Calculated properties

1. F–Cd pair (neutral atoms, isolated), lowest electronic state found, spin-unrestricted: scalar-relativistic r2SCAN net number of unpaired spins (1.1 Å apart) 1, net number of unpaired spins (1.2 Å apart) 1, net number of unpaired spins (1.3 Å apart) 1, net number of unpaired spins (1.4 Å apart) 1, net number of unpaired spins (1.5 Å apart) 1, net number of unpaired spins (1.6 Å apart) 1
2. Xe–Ba pair (neutral atoms, isolated), lowest electronic state found, spin-unrestricted: scalar-relativistic ωB97M-V (remark: unlike r2SCAN's) net number of unpaired spins (0.35 Å apart) 0.00